Calculated properties

Calculations on a neutral Mg vacancy in MgHf2O5 [Cmcm] (in the magnesium-rich limit) with r²SCAN yield a defect formation enthalpy ΔHf of 9.36 eV.

With r²SCAN, we obtain for a neutral S vacancy in Ag2V3TeS6 [Pm] (2c site (0.67, 0.33, 0.35), under S-rich conditions) (remark: ends as Te on S's site beside a vacancy of Te) a defect formation enthalpy ΔHf of 1.81 eV.

Calculations on a neutral S vacancy in AgCu2PS4 [Pmn21] (site 2a at 0 0.13 0.59, S-rich) with r²SCAN yield a defect formation enthalpy ΔHf of 1.63 eV.

With r²SCAN, we obtain for a neutral Si vacancy in Ti2Ge3Si [C2221] (in the silicon-rich limit) a defect formation enthalpy ΔHf of 1.69 eV.

With r²SCAN, we obtain for a neutral S vacancy in stannite CZGS (in the sulfur-rich limit) a defect formation enthalpy ΔHf of 2.38 eV.

Calculations on a neutral V vacancy in Ca2V2O7 [P-1] (site 2i at 0.22 0.95 0.34, V-rich) with r²SCAN yield a defect formation enthalpy ΔHf of 11.45 eV.

Calculations on a neutral S vacancy in Tm2O2S [P-3m1] (S-rich) with r²SCAN yield a defect formation enthalpy ΔHf of 5.15 eV.

Calculations on a neutral Nb vacancy in Nb3Al2N [P4132] (in the niobium-rich limit) with r²SCAN yield a defect formation enthalpy ΔHf of 2.95 eV.